First-principles data

one Ar atom on free-standing monolayer 1H-MoS2 with one Mo vacancy / RPBE-D3(0) on r²SCAN+rVV10 geometries (remark: r2SCAN+rVV10 missed its lab check on the few such cases measured; a lower site may be missing; partly strain, at r2SCAN+rVV10's lattice constant) / activation barrier Ea for the physisorbed species to penetrate the sheet 4.55 eV